Computed values

Formula  Symmetry  Theory  Calculated band gap [eV]
CaGaGeH  P3m1  GW (G0W0 from LDA)  0.9